First-principles data

Al(N(CH3)2)2(MeCp) adsorbed on Al/Sc-terminated Al3Sc(111); rev-vdW-DF2 (remark: this method missed its lab check on binding energies); adsorption Gibbs free energy ΔG_ads(T, p) at T = 200 °C and p = 10 Pa, harmonic approximation: -0.52 eV; adsorption Gibbs free energy ΔG_ads(T, p) at T = 300 °C and p = 10 Pa, harmonic approximation: -0.17 eV; adsorption Gibbs free energy ΔG_ads(T, p) at T = 400 °C and p = 10 Pa, harmonic approximation: 0.17 eV
amorphous HfO2 with 6.7 OH per nm², after replacing 6.7 OH per nm² by Cl, reaction OH(surface) + 1/2 Cl2(g) → Cl(surface) + 1/2 O2(g) + 1/2 H2(g), 1.20 nm² cell; HSE06//r2SCAN+rVV10 (remark: not checked against measurements; a rebuilt layer, which a real surface needn't reach; one patch of a glass that a learned potential made); mean energy of reaction for building up this coverage from zero: 1.56 eV
HF on an otherwise clean W(110) surface, coverage 0.88 per nm², reacted: split into F (on W) and H (on W), 1 F-H bond opened; rev-vdW-DF2 (remark: the same calculation in r2SCAN+rVV10 missed its lab check; other products may be lower); E_ads for reactive adsorption from the gas phase (negative if exothermic): -1.86 eV
elemental silicon (Si) [Fd-3m], ordered alloy with germanium at a site fraction x = 1/2 on the silicon sublattice, SiGe (F-43m), uncharged cell, pure shear stress on (111) along [11-2], other stresses zero; HSE06 on r2SCAN geometries (remark: not checked against measurements; a rough estimate, from a coarse k-mesh; earlier instabilities weren't tested); theoretical shear strength estimated at the r2SCAN peak-stress strain: 7.82 GPa
unimolecular gas-phase decomposition of W(C6H6) to W + C6H6; PBE0-D3(BJ)//ωB97X-D3(BJ) (remark: not checked against measurements; a ground state's spin is unsure); bond dissociation energy (BDE) at 0 K: 1.94 eV
transition state on the gas-phase abstraction pathway from TaBr5 + H to TaBr4 + HBr, doublet-state reaction; ωB97X-D3(BJ); imaginary frequency ν‡ (absolute value): 829 cm-1; Hirshfeld group charge Q of the atoms originating from the first reactant: 0.00 e; integrated spin density on the atoms of reactant 1: 0.35
dissociative electron attachment to gas-phase GeCl2(PH3) producing GeCl2⁻ and PH3; PBE0-D3(BJ)//ωB97X-D3(BJ) (remark: not checked against measurements); thermodynamic threshold (T = 0 K): -1.00 eV
gaseous CoO(OH), name: hydroxooxocobalt; ωB97M-V without VV10//ωB97X-D3(BJ) (remark: not checked against measurements); static isotropic electronic polarizability α_iso: 5.65 Å^3
gas-phase dissociative ionization e⁻ + SiMe2(SiH3) → SiMe2⁺ + SiH3 + 2 e⁻; ωB97M-V//ωB97X-D3(BJ) (remark: not checked against measurements); thermodynamic threshold (T = 0 K): 9.90 eV
Si0.5Ge0.5(100)-(2×1), with one H on each dimer atom, etch step (*Si)GeH3 + H(g) → *Si• + GeH4(g) (H• breaking the last Ge-Si back bond, from the Ge side; once the site has reacted with 2 H2), at a site where one Ge atom starts bonded to H at 1.53, H at 1.53, H at 1.54, Si at 2.39 Å, 1.22 nm² cell; r2SCAN+rVV10 (remark: one random arrangement of the alloy); ZPVE correction to ΔE_rxn (separated products relative to separated reactants): 0.15 eV
Cu2O(100) surface bearing 5.6 bridging OH groups per nm², representing the native oxide of copper, Mo(C6H6)2 adsorbed, 1.43 nm² supercell; rev-vdW-DF2//r2SCAN+rVV10 (remark: not checked against measurements; a structure isn't fully relaxed); ΔE_ads for the molecularly adsorbed state (negative = stable): -0.72 eV
second intermediate in the aqueous cleavage of the Si-H bond of SiF3-H by HF, 3 further explicit waters, etchant at 1 mol/L, associative path; at this point: adduct; ωB97M-V/SMD//B3LYP-D4; Si-H WBO (bond to leaving group): 0.79; IAO charge on the central Si atom: 1.75 e; charge of the departing H atom in the intrinsic atomic orbital basis: -0.29 e; WBI(Si–O, new bond): 0.31